Crystal	Method	Remark	Effective metal work function [eV]
amorphous Al2O3–largely disordered LuTi interface, with 7 interfacial O atoms per nm²	r²SCAN	a learned potential made the glass; this method failed its lab check	3.194
amorphous HfSiO4–crystalline NbTiC2 interface	r²SCAN	a learned potential made the glass; this method failed its lab check	4.224
BaHf on amorphous ZrO2	r²SCAN	a learned potential made the glass; this method failed a lab check: effective work function on HfO₂	3.527
amorphous HfO2–crystalline MoTaN2 interface, with 2 interfacial O atoms per nm²	r²SCAN	a learned potential made the glass; this method failed its lab check	4.016